First-principles data

trigonal WSeTe (P-3m1, #164), two-dimensional (2D) nanosheet, 3 layers
functional: rev-vdW-DF2
remark: doubtful
EA: 3.6 eV

Na3AsS4 (I-43m), (001) surface, 14.0 Å film
functional: PBEsol
EA: 4.3 eV

Sb2Te2S, two-dimensional (2D) nanosheet
functional: HSE06+D3(BJ)
EA: 4.2 eV

InGa4As5 (I-4), (100) surface, 13.7 Å film
functional: PBEsol
EA: 4.2 eV

(110)-oriented monoclinic SnGeSi surface (C2/m, #12), 7.9 Å film, hydrogen-capped
functional: PBE
EA: 3.3 eV

(100)-oriented orthorhombic LaScAl2O6 surface (Imm2, #44), 5.3 Å film
functional: PBE
remark: doubtful: the cells may differ in a second way, such as a distortion that only some of them made, so their differences needn't come from the stated change
EA: 1.9 eV

HfZr2S6, sheet
functional: PBEsol
EA: 5.3 eV

Ge5Si2C3 (R3m), (11-20) surface, 6.9 Å film
functional: r2SCAN
EA: 4.4 eV

(11-20)-oriented rhombohedral ZnGeAs2 surface (R3m, #160), 8.0 Å film
functional: r2SCAN
EA: 4.7 eV
experiment: ZnGeAs2 (chalcopyrite, I-42d): electron affinity = 4.2 eV

(010)-oriented orthorhombic CsI3 surface (Pnma, #62), 10.2 Å film
functional: HSE06
EA: 3.5 eV

(11-20)-oriented rhombohedral ordered Ga0.2Al0.8P0.4Sb0.6 surface (R3m, #160), 8.3 Å film
functional: PBEsol
EA: 4.3 eV

SnPtSe4, two-dimensional (2D) nanosheet
functional: PBEsol
EA: 4.6 eV

Li2CaSiO4 (I-42m), (100) surface, 5.0 Å film
functional: LDA
EA: 3.3 eV

(100)-oriented alpha-CdSO4 surface, 13.0 Å film
functional: PBEsol
EA: 4.7 eV

(100)-oriented rutile GeO2 surface (P4_2/mnm, #136), 4.4 Å film
functional: PBEsol+D3(BJ)
EA: 5.7 eV

(111)-oriented cubic Mg2Ge surface, 14.7 Å film
functional: HSE06@PBE
EA: 2.6 eV